Cu6SnSi (Pmm2) / r²SCAN / interband part of Im ε(ω) at a photon energy of 3 eV: 16 / interband part of Im ε(ω) at a photon energy of 5 eV: 6.8
K2InTiI6 (P1) / r²SCAN+U+rVV10 / electron band mass: 10.00 m0
Rb5V2S6 (C2/c) / r²SCAN+rVV10 / nearest-neighbour bond length d(V–S): 2.19 Å / nearest-neighbour bond length d(Rb–S): 3.20 Å
Ba4UTi3O12 (I4/mmm) / r²SCAN+U / nearest-neighbour bond length d(Ti–O): 1.96 Å / nearest-neighbour bond length d(U–O): 2.12 Å / nearest-neighbour bond length d(Ba–O): 2.90 Å
Cs2PaW3O12 (R-3m) / r²SCAN / bandgap calculated with spin–orbit coupling (SOC): 0.00 eV
ScZr2NiCu2Al3 (Amm2) / r²SCAN / nearest-neighbour bond length d(Cu–Al): 2.51 Å / nearest-neighbour bond length d(Ni–Al): 2.53 Å / nearest-neighbour bond length d(Sc–Ni): 2.67 Å / nearest-neighbour bond length d(Zr–Ni): 2.67 Å
Mg3Ga2Al3 (P63/mmc) / r²SCAN / Al quadrupolar coupling magnitude: 2.72 MHz / highest Al NQR frequency: 0.781 MHz
ScMgAu2 (Fm-3m), 197Au Mössbauer spectrum / r²SCAN / Au Mössbauer ΔE_Q: 0.00 mm/s
Co2RhPt3 (Cmmm) / r²SCAN / net magnetic moment μ: 1.07 Bohr magnetons per atom
Rh2PtCu (I-4m2) / r²SCAN / avg. Bader vol. (Rh): 14.0 Å³ / avg. Bader vol. (Pt): 16.3 Å³ / avg. Bader vol. (Cu): 10.1 Å³
C11H12Cl4CuN2 (C2/c) / r²SCAN+rVV10 / a-axis hole effective mass: 7.8 m0 / effective mass of holes in the b direction: 12 m0
Y7Sn3C2 (I4/mmm) / r²SCAN / EFG V_zz (C): 0.50 ×10²¹ V/m² / EFG asymmetry (C): 0.00